Computed values

V2Mo2O11 in R-3m, no. 166 was studied in r2SCAN+rVV10, where its volume per atom equals 13.7 Å³ per atom.
LiPH2S2 in C2/m, no. 12 was studied in hybrid DFT (HSE06), where its theoretical E_gap equals 3.62 eV.
Within DFT-PBEsol, a (10-13)-oriented surface of MoCoP2 in P63/mmc, no. 194 (nonmagnetic calculation) is found to have a surface energy of 2.01 J m-2.
Within DFT (r2SCAN), interstitial hydrogen (H_i) in LaCu2Al3 in P6/mmm, no. 191 is found to have a H binding energy (one added atom) of -0.21 eV, an excess volume of the cell with one added H atom over the pristine cell of 1.5 Å3 and a change in total magnetic moment of the cell on adding one H atom of 0.00 Bohr magnetons.
Within HSE06, as a correction to r2SCAN+rVV10, the (110) surface of AgGaSeS in Cc is found to have an E_vac − E_VBM (HSE06) of 6.11 eV and an electron affinity χ calculated with HSE06 of 4.25 eV.
Within RPBE, the (10-14) surface of HfNbC2 in R-3m is found to have an adsorption energy of intact NH3 (RPBE) of -0.56 eV.
senarmontite (Sb2O3) (nonmagnetic calculation) was studied in DFT (r2SCAN), where its ρ_calc equals 5.37 g/cm^3 and its cohesion energy equals 4.13 eV/atom. As measured, Sb2O3 (phase not stated) has a cohesive energy of 4.14 eV per atom (heats of formation). As measured, Sb2O3 (senarmontite, Fd-3m) has a density of 5.5 g/cm³ (specific gravity of mineral).
Within DFT (r2SCAN), PtIn12V3O28 in P1, no. 1 is found to have an incompressibility of 161 GPa.
Mg4TiN4 in Cmcm, no. 63 was studied in r2SCAN+rVV10, where its ρ_calc equals 3.07 g/cm^3, its signed distance to the hull of all other phases (positive above) equals 134 meV/atom and its cohesion energy equals 4.61 eV/atom.
CeMn4Al8 in I4/mmm was studied in DFT (r2SCAN), where its mean formation energy of a set of vacancies equals 1.79 eV.
tetragonal LaFeAsO was studied in DFT (r2SCAN), where its ρ_calc equals 6.48 g/cm^3, its signed distance to the hull of all other phases (positive above) equals -93 meV/atom and its cohesion energy equals 5.59 eV/atom.
Interstitial B in TiPt6Ga in P4/mmm was studied in DFT (r2SCAN), where its B binding energy (one added atom) equals -0.44 eV, its excess volume of the cell with one added B atom over the pristine cell equals 11.9 Å3 and its change in total magnetic moment of the cell on adding one B atom equals 0.00 Bohr magnetons.
spinel MnFe2O4 in Fd-3m was studied in r2SCAN+U+rVV10, where its shear modulus μ equals 64 GPa and its modulus of elasticity equals 171 GPa.
Within DFT (r2SCAN), CuHg2BSe4 in I-4, no. 82 is found to have a lowest energy change on exchanging the positions of two dissimilar atoms of 0.26 eV.
Within DFT (r2SCAN), Al2BiP in I-42d (remark: no self-trapped carrier was found) is found to have an EST (hole) of 0.00 eV.
Within DFT (r2SCAN), a (10-11)-oriented surface of Ag24OS7F8 in R3, no. 146 is found to have a surface energy of 0.30 J m-2.